Calculated properties

crystal & space group & functional & result \\
\hline
Ba2Pd2Cu & C2/c, no. 15 & DFT-r2SCAN & 5p orbital population per Ba atom (occupied states) 6.0; normalized first moment of the occupied Ba 5p projected density of states about EF -14.13 eV; 4d orbital population per Pd atom (occupied states) 9.6; normalized first moment of the occupied Pd 4d projected density of states about EF -2.92 eV; 3d orbital population per Cu atom (occupied states) 9.8; normalized first moment of the occupied Cu 3d projected density of states about EF -2.59 eV \\
Zr2Ru5InB2 & P4/mbm, no. 127 & DFT-r2SCAN & CIELAB lightness L* 75; CIELAB red-green coordinate a* 1; b* value -2; chroma in the CIE L*a*b* colour space 2 \\
PbUS3 & Pnma, no. 62 & r2SCAN+rVV10 & net spin moment with SOC 1.89 μB per formula unit \\
CoRh2Ir & Cm, no. 8 & DFT-r2SCAN & average volume per atom 13.3 Å³ per atom \\
CaCoIn6 & P4/mmm, no. 123 & DFT-r2SCAN & logarithmic volume derivative of the magnetic moment 6.97; bulk modulus of elasticity 53.3 GPa \\
Pd4InSb12 & Im-3, no. 204 & r2SCAN+rVV10 & main component Vzz of the EFG tensor at Pd -0.70 ×10²¹ V/m²; Pd quadrupolar asymmetry parameter ηQ 0.00; absolute value of the nuclear quadrupole coupling constant of palladium 11.1 MHz; Pd NQR frequency ν_NQR (highest line) 3.33 MHz; main component Vzz of the EFG tensor at In 0.00 ×10²¹ V/m²; main component Vzz of the EFG tensor at Sb -7.63 ×10²¹ V/m² \\
Sm4Fe3B6 & C2/m, no. 12 & DFT-r2SCAN & second-order elastic constant C46 -2.8 GPa \\
MgNi4Sn5 & C2/m, no. 12 & DFT-r2SCAN & DOS at EF with SOC 0.36 per eV per atom \\